First-principles data

tetragonal SrTiO₃ (space group I4/mcm, no. 140), substitutional gold on the titanium site, charge 0, spin 1/2, about C1 symmetry, nucleus: O with 1 Ti at 1.97 Å, 1 Au at 1.99 Å and 3 Sr at 2.59 to 2.91 Å, 1.99 Å from the atom with the most spin; r2SCAN on HSE06 geometries (remark: this charge is never the stable one; some of the distortion may be the host's own); quadrupole coupling eQVzz/h of ¹⁷O -8.18 MHz; net spin on the atom (in its Voronoi cell) 0.021 electrons
baddeleyite-type HfO₂, complex formed by substitutional indium on the hafnium site and substitutional zirconium on the hafnium site, charge 0, spin 1/2, about C1 symmetry, nucleus: O with 3 Hf at 2.09 to 2.15 Å and 1 O at 2.33 Å, 2.33 Å from the atom with the most spin; r2SCAN on HSE06 geometries; quadrupole coupling eQVzz/h of ¹⁷O -4.70 MHz; net spin on the atom (in its Voronoi cell) 0.306 electrons
alpha-Al2O3 (space group R-3c), interstitial Au, charge 0, spin 1/2, about C1 symmetry, nucleus: O with 3 Al at 1.80 to 1.90 Å and 1 Au at 2.19 Å, 2.19 Å from the atom with the most spin; r2SCAN on HSE06 geometries (remark: this charge is never the stable one); quadrupole coupling eQVzz/h of ¹⁷O -1.58 MHz; net spin on the atom (in its Voronoi cell) 0.129 electrons
MgO, complex formed by substitutional titanium on the magnesium site and the magnesium vacancy, charge -2, spin 1, about C2v symmetry, nucleus: O with 5 Mg at 1.98 to 2.05 Å, 3.65 Å from the atom with the most spin, mean of 2 alike; r2SCAN on HSE06 geometries; quadrupole coupling eQVzz/h of ¹⁷O 1.41 MHz; net spin on the atom (in its Voronoi cell) 0.001 electrons
rutile SnO2 (space group P42/mnm), Ni on Sn's site, charge +1, spin 1/2, about C2v symmetry, nucleus: O with 1 Ni at 1.85 Å and 2 Sn at 2.11 Å, 3.78 Å from the atom with the most spin; HSE (remark: the sign means little, as η is near 1); quadrupole coupling eQVzz/h of ¹⁷O 9.72 MHz; field-gradient asymmetry η 0.95
ZnO, complex formed by substitutional copper on the zinc site and substitutional indium on the zinc site, charge +1, spin 1/2, about C1 symmetry, nucleus: O with 1 Cu at 1.91 Å and 3 Zn at 1.95 to 2.01 Å, 1.91 Å from the atom with the most spin; r2SCAN on HSE06 geometries (remark: the sign means little, as η is near 1); quadrupole coupling eQVzz/h of ¹⁷O -1.22 MHz
monoclinic ZrO₂, complex formed by substitutional hafnium on the zirconium site and substitutional titanium on the zirconium site, charge -2, spin 1, about C1 symmetry, nucleus: O with 2 Zr at 1.98 to 2.08 Å and 1 Ti at 2.15 Å, 2.15 Å from the atom with the most spin; r2SCAN on HSE06 geometries; quadrupole coupling eQVzz/h of ¹⁷O 0.30 MHz; net spin on the atom (in its Voronoi cell) 0.016 electrons
ZrSiO₄ (space group I4₁/amd, no. 141), complex formed by substitutional lanthanum on the zirconium site and the oxygen vacancy, charge -2, spin 1/2, about Cs symmetry, nucleus: O with 1 Si at 1.72 Å and 2 Zr at 2.08 to 2.21 Å, 4.37 Å from the atom with the most spin, mean of 2 alike; HSE (remark: the sign means little, as η is near 1); quadrupole coupling eQVzz/h of ¹⁷O 2.34 MHz; field-gradient asymmetry η 0.90
alpha-quartz SiO₂ (space group P3₂21, no. 154), complex formed by substitutional gallium on the silicon site and substitutional sulfur on the oxygen site, charge 0, spin 1/2, about C1 symmetry, nucleus: O with 1 Si at 1.59 Å and 1 Ga at 1.79 Å, 2.89 Å from the atom with the most spin; r2SCAN on HSE06 geometries; quadrupole coupling eQVzz/h of ¹⁷O -4.23 MHz; net spin on the atom (in its Voronoi cell) 0.066 electrons
β-Ga₂O₃ (space group C2/m, no. 12), substitutional beryllium on the gallium site, charge 0, spin 1/2, on the Ga site with 4 O at a mean 1.84 Å, about Cs symmetry, nucleus: O with 1 Be at 1.98 Å and 2 Ga at 2.09 Å, with the most spin; r2SCAN on HSE06 geometries; quadrupole coupling eQVzz/h of ¹⁷O -12.7 MHz; net spin on the atom (in its Voronoi cell) 0.845 electrons
cubic Y2O3 (space group Ia-3), Ge on Y's site next to interstitial O, charge +2, spin 1/2, on the Y site with 6 O at a mean 2.28 Å, about C1 symmetry, nucleus: O with 4 Y at 2.23 to 2.34 Å, 2.73 Å from the atom with the most spin; r2SCAN on HSE06 geometries; quadrupole coupling eQVzz/h of ¹⁷O 1.00 MHz; net spin on the atom (in its Voronoi cell) 0.079 electrons
ordered Hf₀.₅Zr₀.₅O₂ (space group Pc, no. 7), substitutional platinum on the hafnium site, polar orthorhombic phase, Hf and Zr in alternate (001) planes, charge -1, spin 1/2, about C1 symmetry, nucleus: O with 2 Zr at 2.06 to 2.16 Å and 1 Hf at 2.10 Å, 2.63 Å from the atom with the most spin; r2SCAN on HSE06 geometries; quadrupole coupling eQVzz/h of ¹⁷O -1.55 MHz; net spin on the atom (in its Voronoi cell) 0.050 electrons